We ran HSE06 on K1 La1 O6 Ti2 (Amm2, No. 38) and found that its theoretical band-gap energy is 3.37 eV. When gamma-TiCu (P4/nmm) (at 10 GPa) is calculated with PW91, the density of states within about 0.2 eV of the Fermi energy is 0.564 states/eV per atom and the mean magnitude of the group velocity on the Fermi surface is 4.062 10⁵ m/s.